DFT results

| Compound | Space group | Method | Result |
|---|---|---|---|
| Tl2MgHgCl6 | P21/c | r²SCAN+rVV10 | field gradient Vzz (Hg) 5.48 ×10²¹ V/m²; field gradient's asymmetry (Hg) 0.58; quadrupole coupling size (Hg) 51.3 MHz; highest NQR line (Hg) 27.0 MHz |
| Ti2Nb6Pt | C2/m | DFT-r2SCAN | field gradient Vzz (Pt) -5.40 ×10²¹ V/m²; field gradient's asymmetry (Pt) 0.77 |
| Ca2IrGe2 | P4/mbm | DFT-r2SCAN | field gradient Vzz (Ir) 30.5 ×10²¹ V/m²; field gradient's asymmetry (Ir) 0.00 |
| CaZn$_2$IrO$_6$ | C2/c, No. 15 | DFT-r2SCAN | field gradient Vzz (Ir) -16.8 ×10²¹ V/m²; field gradient's asymmetry (Ir) 0.20; quadrupole coupling size (Ir) 332 MHz; highest NQR line (Ir) 167 MHz |